DFT results

At the BLYP level, V [Im-3m] shows a spin moment at the V site of 0.00 μB.
At the PBE+U level, CdI2-type VCl2 shows a spin moment at the V site of 2.50 μB.
At the HSE level, D022 VPt3 [I4/mmm] shows a spin moment at the V site of 1.84 μB and a spin moment at the Pt site of 0.28 μB. Experimentally, VPt3 (phase not stated) has an ordered moment of 1 μB (for V, 1.7 K, atomically ordered).